Computed values

We ran r2SCAN+rVV10 with HSE06 band edges on pyrochlore La<sub>2</sub>Zr<sub>2</sub>O<sub>7</sub>(110) deposited on orthorhombic La<sub>3</sub>TaO<sub>7</sub>(001) and found that its valence offset (film less substrate) is -0.67 eV and its conduction offset (film less substrate) is -0.05 eV. We ran r2SCAN+rVV10 on Pb<sub>2</sub>HgCl<sub>6</sub> in Pnnm and found that its field gradient Vzz (Hg) is -11.3 ×10²¹ V/m², its field gradient's asymmetry (Hg) is 0.09, its quadrupole coupling size (Hg) is 105 MHz and its highest NQR line (Hg) is 52.8 MHz. When TaNbRuPt in Pmmm is calculated with r²SCAN, the field gradient Vzz (Pt) is 2.24 ×10²¹ V/m² and the field gradient's asymmetry (Pt) is 0.48. When Ta<sub>2</sub>MnFe<sub>3</sub> in R-3m is calculated with r2SCAN + spin-orbit coupling, the magnetic anisotropy constant is -5.55 MJ/m³ and the magnetic anisotropy energy is -0.70 meV per magnetic atom. When Pt<sub>2</sub>AuIn<sub>4</sub> in R-3m is calculated with r²SCAN, the field gradient Vzz (Pt) is -18.6 ×10²¹ V/m², the field gradient's asymmetry (Pt) is 0.00, the field gradient Vzz (Au) is -34.9 ×10²¹ V/m², the field gradient's asymmetry (Au) is 0.00, the quadrupole coupling size (Au) is 461 MHz and the highest NQR line (Au) is 231 MHz. We ran r²SCAN on YIrGa<sub>4</sub> in Cmcm and found that its field gradient Vzz (Ir) is 12.2 ×10²¹ V/m², its field gradient's asymmetry (Ir) is 0.36, its quadrupole coupling size (Ir) is 241 MHz and its highest NQR line (Ir) is 123 MHz. We ran r²SCAN on La<sub>4</sub>RuPt in C2/c and found that its field gradient Vzz (Pt) is 7.43 ×10²¹ V/m² and its field gradient's asymmetry (Pt) is 0.95. When the 197Au Mössbauer spectrum of Pd2AuSn4 in C2/m is calculated with r²SCAN, the quadrupole splitting (Au) is -1.33 mm/s, the field gradient Vzz (Au) is -11.4 ×10²¹ V/m² and the field gradient's asymmetry (Au) is 0.80.